Compound & Space group & System & Theory & Remark & Result \\
\hline
Y3Pd8Zn & R3m & - & DFT-r2SCAN & - & ε2 at 0.5 eV excluding the intraband (Drude) term 72; ε2 at 0.75 eV excluding the intraband (Drude) term 57; ε2 at 1 eV excluding the intraband (Drude) term 42; ε2 at 1.25 eV excluding the intraband (Drude) term 28; ε2 at 1.5 eV excluding the intraband (Drude) term 21; ε2 at 2 eV excluding the intraband (Drude) term 23 \\
Tl3Ga9O2S13 & P-6 & - & DFT-HSE06 & - & calculated energy gap 3.0 eV \\
LaRh3Sb2 & C2/m & 121Sb Mössbauer spectrum & DFT-r2SCAN & - & average Mössbauer isomer shift (IS) referenced to InSb 2.11 mm/s \\
TiRhIrPt & Pmmm & - & DFT-r2SCAN & - & shear modulus 170 GPa; tensile modulus 425 GPa; ν 0.25; ρ_calc 15.6 g/cc; K 281 GPa; universal anisotropy 0.33 \\
CaMgPtGa & C2/m & - & DFT-r2SCAN & - & shear modulus 24.8 GPa; tensile modulus 65.4 GPa; ν 0.32; ρ_calc 6.51 g/cc; K 56.2 GPa; universal anisotropy 2.0 \\
Ni14CuSi & Amm2 & - & DFT-r2SCAN & - & principal EFG component Vzz at the Cu site 3.21 ×10²¹ V/m²; electric field gradient asymmetry η at the copper nucleus 0.44; Cu quadrupolar coupling constant CQ (absolute value) 17.1 MHz; highest NQR transition frequency for Cu 8.81 MHz; principal EFG component Vzz at the Si site 1.00 ×10²¹ V/m²; electric field gradient asymmetry η at the silicon nucleus 0.40 \\
InGeWO6 & P42nm & - & r²SCAN+U & - & shear modulus 112 GPa; tensile modulus 289 GPa; ν 0.30; ρ_calc 7.80 g/cc; K 234 GPa; universal anisotropy 0.93 \\
CoPtZn6 & Fmmm & - & DFT-r2SCAN & - & shortest Co–Zn bond length 2.61 Å; shortest Pt–Zn bond length 2.61 Å; closest Zn–Zn contact distance 2.65 Å \\
TaV5Mo2 & I4/mmm & - & DFT-r2SCAN & - & shortest Ta–V bond length 2.66 Å; shortest V–Mo bond length 2.66 Å; closest V–V contact distance 2.66 Å \\
CeCdI6 & P-31m & - & r²SCAN+rVV10 & - & barycentre of the filled part of the I 5p band referenced to the valence band edge Ev -1.45 eV \\
SrRh2B2 & Fddd & - & DFT-r2SCAN & - & position of the reflectivity dip 670 nm; dip reflectivity R_dip 44 % \\
KTl2ScCl6 & R-3 & - & r²SCAN+rVV10 & - & energy separation ΔE to the next valence band 0.00 eV \\
Y2Au4Ga3Al & P-4m2 & - & DFT-r2SCAN & - & R(450 nm) 47 %; R(550 nm) 49 %; R(633 nm) 56 %; R(650 nm) 59 % \\
SrRh6GeSb3 & P-6m2 & - & DFT-r2SCAN & - & σ_abs/V for a small spherical nanoparticle in water at λ = 400–700 nm 14 μm²/μm³; σ_abs/V for a small spherical nanoparticle in water at λ = 700–1350 nm 4.7 μm²/μm³ \\
C3H16F7N & P6_3 & - & r²SCAN+rVV10 & - & C 2p orbital occupancy per atom 3.2; barycentre of the filled part of the C 2p band referenced to the valence band edge Ev -1.77 eV; H 1s orbital occupancy per atom 0.6; barycentre of the filled part of the H 1s band referenced to the valence band edge Ev -3.54 eV; N 2p orbital occupancy per atom 3.8; barycentre of the filled part of the N 2p band referenced to the valence band edge Ev -5.07 eV \\
Eu2Zn2As3 & C2/m & - & DFT-r2SCAN & - & fraction of incident sunlight absorbed by an opaque specimen 65 %; VLT (10 nm film) 43 %; width of the hyperbolic region 0.00 eV; ⟨ε2^inter⟩ (800–2500 nm) 8.2 \\
Rb2Zn2Si8O19 & C2 & - & DFT-r2SCAN & - & electron effective mass m* 0.53 m_0 \\
C13H9BrF3N & P2_1/m & - & r²SCAN+rVV10 & - & conduction-band effective mass at 8° from the normal to the (001) plane 1.6 m_0; electron effective mass along b 3.9 m_0; electron mass 8° off the a-axis 9.3 m_0 \\
In2Se & C2/m & - & r²SCAN+rVV10 & - & average Bader charge of In 0.45 e; average Bader charge of Se -0.90 e \\
MnAg3Au4 & I4/mmm & - & DFT-r2SCAN & metallic, and in good metals electrons carry most of the heat & Pugh's ratio B/G 4.11; speed of sound (longitudinal) 3.43 km/s; vt 1.47 km/s; average acoustic velocity 1.66 km/s; Debye temperature 192 K; theoretical minimum κL 0.53 W m-1 K-1 \\
YRh2Al2 & P4/nmm & - & DFT-r2SCAN & - & average Bader charge of Y 1.81 e; average Bader charge of Rh -2.59 e; average Bader charge of Al 1.68 e \\
C24H28N2O6 & P-1 & - & r²SCAN+rVV10 & - & N 2p orbital occupancy per atom 4.1; barycentre of the filled part of the N 2p band referenced to the valence band edge Ev -6.19 eV \\
MgIrPtIn & F-43m & - & DFT-r2SCAN & - & ħω_p 5.57 eV; root mean square (RMS) electron velocity on the Fermi surface 6.21 ×10⁵ m/s; ρλ 12.5 ×10⁻¹⁶ Ω m² \\
LaCu5Ga7 & Imm2 & - & DFT-r2SCAN & - & formation enthalpy -0.3 eV/atom \\
SrV4O9 & P4/n & - & DFT-HSE06 & - & calculated energy gap 4.0 eV \\
Cu2ZrTeSe2 & C2/m & - & DFT-r2SCAN & - & energy separation ΔE to the next valence band 0.19 eV \\
Ce4NS3Cl3 & Cmc2_1 & - & DFT-r2SCAN & - & magnetisation μ0M 0.088 T \\
MnPt7Ge2 & I4/mmm & - & DFT-r2SCAN & metallic, and in good metals electrons carry most of the heat & Pugh's ratio B/G 3.30; speed of sound (longitudinal) 4.22 km/s; vt 1.96 km/s; average acoustic velocity 2.21 km/s; Debye temperature 261 K; theoretical minimum κL 0.71 W m-1 K-1 \\
K4GeO4 & P21/c & - & DFT-r2SCAN & - & pressure derivative of the band gap 107 meV/GPa; calculated band gap volume deformation potential -3.94 eV; calculated dE_g^dir/d ln V -4.04 eV; K 36.7 GPa \\
Cs2Sr2BiAs & P4mm & - & r²SCAN+rVV10 & - & shortest Sr–As bond length 3.15 Å; shortest Sr–Bi bond length 3.35 Å; shortest Cs–Bi bond length 3.73 Å; shortest Cs–As bond length 3.76 Å \\
K2CePu2S6 & C2/m & - & r²SCAN+rVV10 & - & μ_Ce 0.74 Bohr magnetons; μ_Pu 4.48 Bohr magnetons \\
Zr3PbO & Cmcm & - & DFT-r2SCAN & metallic, and in good metals electrons carry most of the heat & κe (Wiedemann–Franz, 300 K) 5.5 W m-1 K-1; Pugh's ratio B/G 3.17; speed of sound (longitudinal) 4.68 km/s; vt 2.20 km/s; average acoustic velocity 2.48 km/s; Debye temperature 278 K; theoretical minimum κL 0.72 W m-1 K-1 \\